compound, symmetry, functional, result
Ca2Rh3Au, R-3m, r²SCAN, ⟨q_Bader⟩(Ca) 1.36 e; ⟨q_Bader⟩(Rh) -0.63 e; ⟨q_Bader⟩(Au) -0.83 e
KAc(SeO3)2, R-3, r²SCAN, ⟨q_Bader⟩(K) 0.87 e; ⟨q_Bader⟩(Ac) 2.44 e; ⟨q_Bader⟩(Se) 2.01 e; ⟨q_Bader⟩(O) -1.22 e
CaMg3Pd, Pnma, r²SCAN, ⟨q_Bader⟩(Ca) 1.30 e; ⟨q_Bader⟩(Mg) 0.86 e; ⟨q_Bader⟩(Pd) -3.89 e
Sr2InAs2, Cmc21, r2SCAN+rVV10, ⟨q_Bader⟩(Sr) 1.42 e; ⟨q_Bader⟩(In) 0.21 e; ⟨q_Bader⟩(As) -1.52 e